crystal; space group; theory; Zn 3d electron count per atom (filled states); mean energy of the filled zinc 3d states measured from the valence band edge [eV]; Ni 3d electron count per atom (filled states); mean energy of the filled nickel 3d states measured from the valence band edge [eV]; O 2p electron count per atom (filled states); mean energy of the filled oxygen 2p states measured from the valence band edge [eV]
Mg₁₄ZnNiO₁₆; P4/mmm, No. 123; r2SCAN+U; 9.9; -4.54; 8.2; -2.58; 5.5; -2.46